cubic scandium nitride | r2SCAN | density: 4.30 g/cm3 | cohesive energy of the solid: 6.58 eV atom⁻¹; vs experimental value: density 4.21 g/cm³ (B1), cohesive energy 6.7 eV per atom (rock-salt)
ZnTiN2 (zinc titanium nitride) (I-42d, tetragonal) | r2SCAN | density: 4.91 g/cm3 | decomposition energy (negative if stable): 11 meV per atom | cohesive energy of the solid: 4.99 eV atom⁻¹
Pd6Si (C2/c, monoclinic), no spin | r2SCAN | density: 10.62 g/cm3 | cohesive energy of the solid: 4.51 eV atom⁻¹ | DOS at the Fermi level: 0.484 per eV per atom
Ba2PbO3 (P2_1/c, monoclinic) | r2SCAN | density: 6.98 g/cm3 | decomposition energy (negative if stable): 5 meV per atom | cohesive energy of the solid: 4.88 eV atom⁻¹